DFT results

The P_C defect (next to 4 Si) in ordered Ge0.5Si2.5C (No. 156) (1 of 8 replaced) was studied in r²SCAN, where its substitution energy equals -0.64 eV. Within BEEF-vdW, the Ti_Cu defect in L10 AuCu (1 of 16 replaced) is found to have a substitution energy of -0.57 eV. Within SevenNet-l3i5 (machine-learned potential), the N_O defect (next to 2 Ta) in NaBa3Ta2O9 (sodium barium tantalum oxide) (No. 164) (1 of 18 replaced) is found to have a substitution energy of 4.89 eV. Within BEEF-vdW, B substituting for C (next to 6 Hf) in Hf2Ta4C5 (C2/m) (1 in 15) (remark: doubtful: it includes the strain energy of another functional's geometry) is found to have a substitution energy of 0.69 eV.